crystal & symmetry & method & result \\
\hline
FeIr4Mg3 & No. 123 & HSE06 & D(E) averaged from about 0.2 eV below to about 0.2 eV above E_F 0.338 states/eV per atom; spin polarization near the Fermi level -4.10 %; G_VRH 95.46 GPa; aggregate Young's modulus Y (VRH) 243.3 GPa; C11 319.7 GPa; C12 96.22 GPa \\
ordered Cs2SrCl2I0.5Br1.5 & No. 38 & MGGAC & median of the energy distribution of optical transitions 10.88 eV \\